{"compound": "Ba2N", "space_group": "P-31m, #162", "method": "DFT-r2SCAN", "formation energy from the elements [eV atom⁻¹]": -0.40}
{"compound": "SnIn2ZnN4", "space_group": "I-4, #82", "method": "DFT-r2SCAN", "formation energy from the elements [eV atom⁻¹]": -0.08}
{"compound": "PbCN2", "space_group": "C2/m, #12", "method": "r2SCAN+rVV10", "formation energy from the elements [eV atom⁻¹]": 0.04}
{"compound": "WO2Cl2", "space_group": "Cc, #9", "method": "HSE06+D3", "formation energy from the elements [eV atom⁻¹]": -1.60, "experiment": "WO2Cl2 (phase not stated): formation enthalpy -187.2 kcal/mol"}